We ran r2SCAN+rVV10 on Cd₂Hg (I4/mmm, #139) and found that its ω_p,a is 8.14 eV, its b-axis plasma frequency is 8.14 eV, its plasma frequency ω_p along c is 7.77 eV and its ω_p (maximum over directions) is 8.14 eV.
When Ge₄O₇F (Imm2, #44) is calculated with r2SCAN meta-GGA, the polarization contrast in reflectance at 555 nm is 2 points.
We ran r2SCAN meta-GGA on the (010) surface of Ag2CdSiTe4 (Pmn21) and found that its E_surf is 0.14 J/m2.
We ran r2SCAN meta-GGA on Mo₇TaK₈O₂₄ (Pm3̄m, #221) and found that its formation energy is -2.31 eV/atom.